Simulation summary

ωB97M(2)//PBE0-D3(BJ) gives the gas-phase reaction Mo(NtBu)2H(NMe2) → Mo(NtBu)2 + HNMe2 (remark: not checked against measurements; a ground state's spin is unsure) a heat of reaction at 298 K (ΔH, negative if exothermic) of 283.1 kJ/mol.
r2SCAN predicts that the vacancy-Al pair (Va_O–Al_Ga) in ZnGaInO4 (P2/m) (ordered-cation cell, O site, neighbours 1 Ga + 3 In, d_avg = 2.15 Å, M = 1 μB (q = +1), M = 0 μB (q = 0), metastable at q = 0) (remark: one charge is never the lowest (negative U); the pair isn't bound at some charges; one charge would lose its carrier to a band; from an extrapolated curve; such barriers missed their lab check, and real ones can be far lower) has a Marcus barrier for conduction-band electron capture by the +1 charge state of 0.22 eV and an Eb (Marcus), hole capture, q = 0 of 0.52 eV.
r2SCAN predicts that an O atom (neighbours Zn at 1.99 Å (which has 4 O), Zn at 2.01 Å (4 O), Zn at 2.02 Å (4 O), In at 2.05 Å (5 O); 2.55 Å from the defect) at an O vacancy (charge +1; the missing O was bonded to 2 In and 1 Zn; nearest metals Zn at 1.7 Å, In at 2.1 Å, In at 2.1 Å, Zn at 2.9 Å and Zn at 3.2 Å) in a-InZnO (In:Zn = 1:2) (remark: not checked against measurements; a learned potential made the glass; this form is never the stable one in HSE06) has a ¹⁷O a_iso of -25.3 MHz, a ¹⁷O hyperfine principal value (smallest in magnitude) of -16.1 MHz, a principal ¹⁷O HFCC (middle in magnitude) of -16.4 MHz and a ¹⁷O hyperfine tensor eigenvalue of greatest magnitude of -43.5 MHz.
r2SCAN+rVV10 gives tBuOH adsorbed on a free monolayer of MoS2 (coverage 0.72 × 10¹⁴ cm⁻², molecular state) a surface deformation energy of 0.00 eV, an adsorbate contribution to the deformation energy of 0.00 eV, an interaction energy of the strained adsorbate and surface in the distortion/interaction analysis of -0.34 eV and an E_ads,nl (nonlocal dispersion part of the adsorption energy) of -0.25 eV.
rev-vdW-DF2 gives Mo((CH3)3CN)(N(CH3)2)2 adsorbed on Mo(111) a Bader charge on the adsorbate (net) of -0.80 e, a work function shift on adsorption at 1 adsorbate per 1.55 nm² of -0.58 eV and a highest harmonic vibrational frequency of the adsorbate of 3054 cm-1.
HSE06 at r2SCAN's lattice predicts that the O-S pair (O_i–S_Si) in Si (charge +2, Cs symmetry, local vibrational mode: the 2nd highest of 2, mainly a stretch of Si-O) has a harmonic frequency calculated in the 64-atom host supercell with one k-point of 650 cm-1.
r2SCAN+rVV10 predicts that TiO2 (anatase) (film orientation: (100), biaxial strain: 0%, SG: I41/amd) (remark: not checked against measurements) has an average Ti bond length of 1.945 angstrom, a shortest Ti–X bond (X = any bonded atom) of 1.929 angstrom, an effective coordination number of Ti of 6, a maximum Ti displacement from the ideal position of 0.00 angstrom and a maximum O displacement from the ideal position of 0.00 angstrom.
PBEsol predicts that MgZn2-type Ru2Sc (geometry optimized at the r²SCAN level) has a mean Fermi velocity vF of 3.26 ×10⁵ m/s.
PBEsol on rescaled r2SCAN geometries gives a free-standing 1.26 nm diameter [100] nanowire of WSi2 (I4/mmm) (W10Si20 per period, 30 atoms in total) (remark: not checked against measurements) an energy per atom relative to the bulk crystal at 0 K of 0.728 eV per atom and a surface excess energy based on nominal area at 0 K of 2.75 J/m2.
PBEsol predicts that a single Ir adatom at an Bi-substituted B-type step of Ir(111), with every second edge atom replaced by Bi (remark: the same calculation in r2SCAN+rVV10 missed its lab check on metal adatoms; the adatom is metastable, as it's lower once it enters or rearranges the surface; the added element's arrangement is assumed) has an E_ads(step foot) relative to the gas-phase atom (negative = exothermic) of -6.951 eV.
r2SCAN+rVV10//rev-vdW-DF2 gives HCOO* dissociation to HCO* + O* at the (10-11) surface of ruthenium (remark: not checked against measurements) a reaction energy with each species adsorbed separately of -0.75 eV.
LAK on r2SCAN geometries gives an In atom (bonded to 5 O; 2.92 Å from the defect) at an O vacancy (charge +2; the missing O was bonded to 1 In, 1 Ga and 1 Zn; nearest metals Zn at 2.4 Å, In at 2.9 Å, Ga at 3.2 Å, Ga at 3.3 Å and Ga at 3.4 Å) in amorphous In-Ga-Zn oxide (In:Ga:Zn = 1:3:2) (remark: such values missed their lab check, which had only other elements; a learned potential made the glass) a ¹¹⁵In NQCC (C_Q) of 441 MHz.
LAK on r2SCAN geometries predicts that an O atom (bonded to 2 In, 1 Ga and 1 Zn; 3.04 Å from the defect) at interstitial H (charge -1; as a hydroxyl; nearest metals Zn at 2.4 Å, In at 2.5 Å, Zn at 2.7 Å, Zn at 2.7 Å and In at 2.9 Å) in a-InGaZnO (In:Ga:Zn = 2:1:2) (remark: such values missed their lab check; a learned potential made the glass; metals trap two of the electrons, and in HSE06 such forms are almost never as stable as charge +1; includes a lasting rearrangement of the glass) has a nuclear quadrupole coupling constant C_Q of ¹⁷O of -1.80 MHz.
transition-state theory on r2SCAN+rVV10 predicts that dicarbonyl(cyclopentadienyl)(ethyl)ruthenium adsorbed on W(110) (clean surface) (in-plane cell area 1.13 nm², pressure of the gas 10 Pa) has a log10(equilibrium coverage) of the molecularly adsorbed species at 250 °C, as a fraction of sites and with reactions neglected of 0.0.
CCSD(T)//ωB97X-D3(BJ) gives the process AlCl3(NH3)(g) + e⁻ → AlCl2(NH3)(g) + Cl⁺(g) + 2e⁻ (remark: not checked against measurements) a thermochemical threshold Eth(0 K) of 18.26 eV.
r2SCAN gives N interstitial in a TaN(001)/amorphous Al2O3/TaN(001) stack containing 4.8 additional O per nm² (in the terminating plane of the electrode at interface 1, density 8.0×10¹³ cm⁻²) (remark: one site in one model; another form of the defect shifts it differently; only its sign was checked against measurements) a change in n-type Schottky barrier height, ΔSBH_n (positive with rising EWF) of 0.17 eV.
r2SCAN+rVV10 on rescaled rev-vdW-DF2 geometries gives Al substituting for one Ni atom at a depth of 1.6 Å in Ni/Si-terminated NiSi(010) (axes chosen so that b < a < c) (remark: the same calculation in rev-vdW-DF2 missed its lab check on pure metals; metastable, as a structure with a displaced host atom lies lower) an energy to replace one nickel atom with aluminum, using solid aluminum and ferromagnetic solid nickel as reservoirs of 1.60 eV and a segregation energy relative to the equivalent site 5.0 Å below the surface (negative if this site is favored) of -0.51 eV.
LAK on r2SCAN geometries predicts that an In atom (neighbours O at 2.11, 2.12 and 2.18 Å; nearest metal Zn at 2.85 Å; 1.72 Å from the defect) with the most spin in its sphere at an O vacancy holding one H (charge 0; as H on metal; the missing O was bonded to 1 In and 2 Zn; nearest metals In at 1.7 Å, Zn at 2.2 Å, Zn at 2.5 Å, Zn at 2.6 Å and Zn at 3.1 Å) in a-InZnO (In:Zn = 1:5) (remark: not checked against measurements; a learned potential made the glass; the isotropic part lacks core polarization; this form is never the stable one in HSE06) has an isotropic hyperfine interaction with the indium-115 nucleus of 4558 MHz, a ¹¹⁵In hyperfine coupling tensor principal component (smallest in magnitude) of 4448 MHz, a ¹¹⁵In HFCC (intermediate-magnitude principal component) of 4453 MHz and an A_max(¹¹⁵In) (hyperfine principal value of largest magnitude) of 4772 MHz.
harmonic transition-state theory on optB88-vdW//rev-vdW-DF2 gives Rh(CH2CHCH2)3* + O* -> Rh(CH2CHCH2)2* + CH2CHCH2O* on Rh (111) (remark: the same calculation in rev-vdW-DF2 missed its lab check on barriers; a lower path, on which other bonds change too, may exist; only an estimate, as no saddle converged) a log10(kf/s⁻¹) at 200 °C, per site at unit coverages of 10.5, a log10(kf/s⁻¹) at 300 °C, per site at unit coverages of 10.9, a log10(kf/s⁻¹) at 400 °C, per site at unit coverages of 11.1 and a 300 °C reverse rate constant per site at unit coverages, log10(k/s⁻¹) of -4.3.
r2SCAN predicts that the polar o-phase of HfO2 (Pca2₁) (εxx = εyy = +1% referred to the polar phase's (011) plane, this phase's own lowest-energy orientation) (remark: not checked against measurements) has a relative energy with respect to the ferroelectric Pca2_1 film of 0.0 meV per formula unit.
PBE0-D3(BJ)//ωB97X-D3(BJ) gives the gas-phase ion-pair formation e⁻ + TaCl4(OMe) → TaCl3(OMe)⁺ + Cl⁻ + e⁻ (remark: not checked against measurements) a thermochemical threshold Eth(0 K) of 6.78 eV.
r2SCAN gives Cu in an interstitial position in Ge (+1 charge state, lattice parameters fixed at experimental values) a Ge Bader charge (mean of 4 atoms, 2.5 Å from defect centre) of -0.07 e, a Ge Bader charge (mean of 2 atoms, 2.8 Å from defect centre) of -0.03 e, a Ge Bader charge (mean of 4 atoms, 2.9 Å from defect centre) of -0.03 e and a Ge Bader charge (mean of 5 atoms, 4.7 Å from defect centre) of 0.01 e.
LC-ωPBE-D3(BJ)/SMD//B3LYP-D4 gives aqueous-phase Si–H bond breaking induced by OH⁻ in the Si(GeH3)2(SiH3)–H cluster representing SiGe (3 additional explicit water molecules, 1 M etchant, associative pathway, not the lowest path found) (remark: this method missed its lab check) an overall free-energy barrier ΔG‡ (25 °C, largest climb from the reactants or any earlier minimum) of 91.8 kJ/mol.
HSE06-D3(BJ)//r2SCAN+rVV10 gives the ligand transfer F* + Ga(CH3)3 → CH3* + GaF(CH3)2, which hands CH3 to a top Ga atom (originally bonded to 3 F and 2 O) on fluorinated beta-Ga2O3(010), 11.6 F/nm² (surface unit cell of 1.37 nm²) (remark: not checked against measurements; a ligand has nearly transferred in the adsorbed state; the surface is metastable, as it has a lower form) an adsorption energy before reaction (negative if bound) of -1.21 eV.
HISS + transition-state theory with r2SCAN prefactors gives an O vacancy in amorphous In-Ga-Zn oxide (In:Ga:Zn = 2:1:1) (171-atom sample no. 7) (remark: a learned potential made the glass; not checked against measurements; the highest saddle's energy is only estimated; corrected for the glass's own relaxation) a log10 D (cm²/s) at 100 °C, q = +2 of -19.7, a log10 D (cm²/s) at 200 °C, q = +2 of -15.8, a log10 D (cm²/s) at 300 °C, q = +2 of -13.3 and a log10 D (cm²/s) at 400 °C, q = +2 of -11.6.
PBEsol + non-self-consistent spin-orbit coupling on rescaled r2SCAN geometries predicts that a free-standing 0.43 nm thick (111) film of AlIr (Pm-3m) (thickness 5 atomic layers, two Al-terminated surfaces, T = 300 K, I ∥ [10-1]) (remark: not checked against measurements; very sensitive to the Fermi level) has a ballistic conductance per unit width at E − EF = -0.2 eV of 4.99 G₀/nm, a ballistic conductance per unit width at E − EF = -0.1 eV of 4.79 G₀/nm, a ballistic conductance per unit width at E − EF = +0.1 eV of 1.86 G₀/nm and a ballistic conductance per unit width at E − EF = +0.2 eV of 1.63 G₀/nm.
r2SCAN+rVV10 gives the reaction [C4H7O2]* + Ru(tmm)(CO)3 → [C4H7O2]Ru(tmm)(CO)2* + CO (Ru(tmm)(CO)3 = tricarbonyl(trimethylenemethane)ruthenium) at a full inhibitor layer of butanoic acid (bound by nPrCOOH + OH* → C4H7O2* + H2O; 3.4 per nm²) on amorphous SiO2 with 4.1 OH per nm² (1.45 nm² cell) (remark: an unconfirmed saddle; one patch of a glass that a learned potential made; the slab has a lower form) a reacting Ru···O separation at the transition state of 2.63 angstrom and a reacting Ru···C separation at the transition state of 2.80 angstrom.
r2SCAN-D4//ωB97X-D3(BJ) predicts that gaseous AuMe(CO) (name: carbonyl(methyl)gold) (remark: not checked against measurements) has a VIE of 9.60 eV, an IE_ad of 9.37 eV, an adiabatic electron affinity Eea of 0.25 eV and a vertical electron detachment energy of the anion of 0.94 eV.
r2SCAN+rVV10 predicts that a Se vacancy with added 2 H near the interface of amorphous HfO2 on monolayer WSe2 (1.6 Å into the monolayer WSe2 from interface 1) (remark: one site in one model; shallow levels aren't counted) has an energetically favored charge state with EF at the top of the valence band of monolayer WSe2 of 2 e and an equilibrium charge state (EF at the 1L-WSe2 CBM) of -2 e.
r2SCAN+rVV10 gives the reaction NH3(g) → NH2* + H* (dissociative adsorption) at two neighbouring atoms of a step's edge (bare Si and bare Si) on otherwise H-terminated 4H-SiC(000-1) with bilayer steps (surface cell area 2.62 nm²) (remark: this method missed its lab check on barriers; a spin crossing wasn't calculated; a structure isn't fully relaxed; its electronic state is in doubt) an apparent barrier referenced to separated reactants of -1.15 eV.
dielectric-dependent range-separated hybrid r2SCAN predicts that Mn on Zr's site in free-standing monolayer 1T-ZrS2 (remark: one charge is never the lowest in HSE06 (negative U); such values missed their lab check) has a (2+/1+) defect level above the top of the valence band of 0.76 eV, a (2+/1+) defect level below the bottom of the conduction band of 2.09 eV and a defect level ε(+2/+1) with respect to the vacuum level of -6.74 eV.
HSE06 + Boltzmann transport with a constant mean free path gives β-PbLi (geometry optimized at the r²SCAN level) (remark: not checked against measurements; the lattice has imaginary phonons at 295 K in one or more functionals) a transverse ordinary magnetoresistance Δρ/ρ0 (three-axis mean, B × mean free path = 100 T·nm) of 1.9 %, a transverse ordinary magnetoresistance Δρ/ρ0 (three-axis mean, B × mean free path = 1000 T·nm) of 35 %, a longitudinal orbital MR ratio [ρ(B) − ρ(0)]/ρ(0) at Bℓ = 100 T nm, three-axis mean of 0.59 % and a longitudinal orbital MR ratio [ρ(B) − ρ(0)]/ρ(0) at Bℓ = 1000 T nm, three-axis mean of 9.9 %.